{"formula": "amorphous ternary oxide containing gallium and zinc in a mole ratio of 5 to 1", "case": "O atom (bonded to 2 Ga; 3.97 Å from the defect) at an O vacancy (charge 0; the missing O was bonded to 3 Ga; nearest metals Ga at 1.5 Å, Ga at 1.6 Å, Ga at 2.8 Å, Ga at 3.1 Å and Ga at 3.7 Å)", "xc": "r²SCAN", "remark": "not checked against measurements; a learned potential made the glass; with the core hole its sign may differ", "O 1s BE shift (initial state only) vs. mean O BE of the defect-free film [eV]": -0.41, "initial-state chemical shift of the O 1s XPS binding energy from the same atom's defect-free value [eV]": 0.30}
{"formula": "amorphous ternary oxide containing indium and gallium in a mole ratio of 2 to 1", "case": "O atom (bonded to 2 In and 2 Ga; 3.93 Å from the defect) at interstitial H (charge -1; as a hydroxyl; nearest metals In at 2.5 Å, Ga at 2.7 Å, In at 2.8 Å, In at 2.8 Å and Ga at 2.9 Å)", "xc": "r²SCAN", "remark": "not checked against measurements; a learned potential made the glass; it may ionize in a larger cell; metals trap two of the electrons, and in HSE06 such forms are almost never as stable as charge +1; includes a lasting rearrangement of the glass; without the cell's charged background, about 0.2 eV higher per unit of positive charge; with the core hole its sign may differ", "O 1s BE shift (initial state only) vs. mean O BE of the defect-free film [eV]": -0.22, "initial-state chemical shift of the O 1s XPS binding energy from the same atom's defect-free value [eV]": 0.03}
{"formula": "amorphous In-Ga-Zn oxide (In:Ga:Zn = 2:1:1)", "case": "O atom (bonded to 3 In and 1 Ga; 3.28 Å from the defect) at an O vacancy holding two H (charge +2; as one H on metal and a hydroxyl; the missing O was bonded to 1 In, 2 Ga and 1 Zn; nearest metals Ga at 1.7 Å, Zn at 2.0 Å, In at 2.2 Å, Ga at 2.9 Å and In at 3.8 Å)", "xc": "r²SCAN", "remark": "not checked against measurements; a learned potential made the glass; without the cell's charged background, about 0.2 eV higher per unit of positive charge; with the core hole its sign may differ", "O 1s BE shift (initial state only) vs. mean O BE of the defect-free film [eV]": 0.17, "initial-state chemical shift of the O 1s XPS binding energy from the same atom's defect-free value [eV]": 0.02}
{"formula": "amorphous ternary oxide containing indium and zinc in a mole ratio of 1 to 1", "case": "O atom (neighbours Zn at 1.99 Å (which has 4 O), Zn at 2.05 Å (4 O), Zn at 2.06 Å (4 O), In at 2.26 Å (5 O)), defect-free, melt-quenched sample 6", "xc": "r²SCAN", "remark": "not checked against measurements; a learned potential made the glass", "O 1s BE shift (initial state only) vs. mean O BE of the defect-free film [eV]": 0.08}